Computed values

Rb3Bi [No. 225], under an applied pressure of 2 GPa; HSE06+D3(BJ); theoretical smallest direct gap 1.318 eV
Ba2SnTiO6 [P4/mmm], started as Pmm2; HSE06; theoretical smallest direct gap 4.188 eV
Cd2ZnSeTe2 [No. 156]; PBE; theoretical smallest direct gap 0.204 eV
ScBi2AlO6 [No. 146], +3% (0001) biaxial strain; HSE06; theoretical smallest direct gap 4.328 eV
2H-SiC [P63mc], started as wurtzite; PBEsol; theoretical smallest direct gap 3.841 eV; vs experimental value: SiC (3C, F-43m): smallest direct gap 6.0 eV (298 K)
rhombohedral antimony triiodide; PBEsol+D3(BJ); theoretical smallest direct gap 1.968 eV; vs experimental value: band gap 2.3 eV
Mg2Cd2Zn3Te7 [No. 160]; PBE; theoretical smallest direct gap 0.813 eV
YNbO4 [P2/c], +2.4% biaxial strain in the (001) plane; PBE0@PBE; theoretical smallest direct gap 6.490 eV; vs experimental value: unstrained YNbO4 (C2/c): band gap 4.1 eV
CuPt-ordered InGaP2 [R3m], +1% biaxial strain in the (0001) plane; GLLB-SC; theoretical smallest direct gap 1.145 eV; vs experimental value: unstrained InGaP2 (R3m): band gap 1.8 eV (spontaneously ordered sample, approximate value)
ordered Sc0.5In0.5N [No. 123], under an applied pressure of 4.5 GPa; GW (G0W0@LDA); theoretical smallest direct gap 1.602 eV
lead iodide [No. 136]; PBE; theoretical smallest direct gap 2.195 eV; vs experimental value: PbI2 (hexagonal, P-3m1): band gap 2.3 eV (300 K, direct)
lead selenite, two-dimensional crystal, under an in-plane biaxial strain of +1.5%; PBE0@PBE; theoretical smallest direct gap 5.706 eV